Simulation summary

DFT-r2SCAN gives cubic V$_{57}$Te$_{7}$ (Im-3m) a bulk modulus of 183 GPa.